TiHf$_{2}$S$_{6}$ (P-3m1), +0.8% biaxial strain in the (0001) plane; optB88-vdW; CBM effective mass: 0.93 m₀
Ti$_{2}$ZrPb$_{3}$O$_{9}$ (Pmm2), -2% biaxial strain in the (100) plane; r²SCAN (remark: doubtful); CBM effective mass: 1.14 m₀
Al$_{3}$NP$_{2}$ (I-4m2); GGA-PBEsol; CBM effective mass: 0.22 m₀
3C-silicon carbide, -1.5% biaxial strain in the (111) plane; GFN1-xTB (tight binding); CBM effective mass: 0.42 m₀ [expt.: unstrained SiC (3C, F-43m): electron mass 0.32 m_e (conductivity)]
TiZrCl$_{8}$ (P2); PBE+D3(BJ) (remark: doubtful); CBM effective mass: 5.62 m₀
magnesium chromite (I4$_{1}$/amd), +3% biaxial strain in the (001) plane; r²SCAN; CBM effective mass: 0.92 m₀
Zr2Br5Cl3 (P1); PBE+D2 (remark: doubtful); CBM effective mass: 3.38 m₀
Lu$_{2}$Y$_{2}$La$_{2}$O$_{9}$ (P3m1), +2.4% uniaxial strain along [0001], other dimensions held; GGA-PBE; CBM effective mass: 1.98 m₀
Sc$_{2}$MgGeO$_{6}$ (P2$_{1}$/c), at 10 GPa; GGA-PBEsol; CBM effective mass: 1.66 m₀
Al$_{2}$GaN$_{3}$ (P3m1); LDA; CBM effective mass: 0.29 m₀
Mg2ZnO3 (P-3m1), -1% biaxial strain in the (0001) plane; GGA-PBEsol; CBM effective mass: 0.33 m₀
Ge8SSe7 (Pm); r²SCAN+rVV10; CBM effective mass: 0.24 m₀
SbFeO$_{2}$F$_{2}$ (C2/c), +2% biaxial strain in the (100) plane, other dimensions held; GGA-PBEsol (remark: doubtful); CBM effective mass: 7.30 m₀
GaIn3O6 (Pm); PBE+D3(BJ); CBM effective mass: 0.16 m₀
In$_{3}$Sc$_{4}$N$_{7}$ (R3m); GGA-PBEsol; CBM effective mass: 0.48 m₀
wurtzite-derived zinc silicon nitride, -1.5% uniaxial strain along [100]; GGA-PBEsol; CBM effective mass: 0.34 m₀
SnSSe (Cm), +1% biaxial strain in the (001) plane; PBE+D3(BJ); CBM effective mass: 0.33 m₀
andalusite (Al$_{2}$SiO$_{5}$), -2.25% biaxial strain in the (001) plane, other dimensions held; GGA-PBE; CBM effective mass: 0.45 m₀
B-Ta2O5 (C2/c), +1.2% biaxial strain in the (001) plane; GGA-PBEsol (remark: doubtful); CBM effective mass: 2.09 m₀
Sr2ZrPbO6 (Pmm2), at 6 GPa; SCAN; CBM effective mass: 0.29 m₀
Zn$_{3}$HgS$_{2}$Se$_{2}$ (Pmm2); r²SCAN; CBM effective mass: 0.12 m₀
Si$_{5}$Ge$_{3}$ (P-43m), -2.4% biaxial strain in the (111) plane; GLLB-SC; CBM effective mass: 0.31 m₀
Sc5Al3N8 (Pm); TPSS (remark: doubtful); CBM effective mass: 0.31 m₀
Ga6AlSb2As5 (Cm); PBEsol+D3(BJ); CBM effective mass: 0.03 m₀
Al$_{4}$P$_{3}$As (Pm), -1.5% biaxial strain in the (100) plane; GGA-PBEsol; CBM effective mass: 0.32 m₀
potassium dichloroargentate (P-3m1); PBE+D4; CBM effective mass: 0.39 m₀
cotunnite (lead(II) chloride) (Pnma), +2.4% biaxial strain in the (010) plane; rSCAN (remark: doubtful: the k-points may have missed a band edge, or a crossing of bands); CBM effective mass: 0.83 m₀
defect chalcopyrite cadmium gallium telluride; GGA-PBE; CBM effective mass: 0.11 m₀
In$_{4}$YN$_{5}$ (I4/m), +1.5% biaxial strain in the (001) plane, other dimensions held; LDA; CBM effective mass: 0.09 m₀
Cd2TiGeO6 (R3); PBEsol+U; CBM effective mass: 0.31 m₀
ZnHgSiSe$_{2}$S$_{2}$ (P-4), +3% biaxial strain in the (110) plane; optB86b-vdW; CBM effective mass: 0.19 m₀
InScYN$_{3}$ (Cm); mBJ; CBM effective mass: 0.47 m₀